TlBiO2 (P21/m, No. 11) by DD-r²SCANH with spin-orbit coupling => excess of the least direct gap over the band gap by DD-r2SCANH 0.76 eV
Ba2As2O7 (Pnma, No. 62) by DD-r²SCANH with spin-orbit coupling => excess of the least direct gap over the band gap by DD-r2SCANH 0.00 eV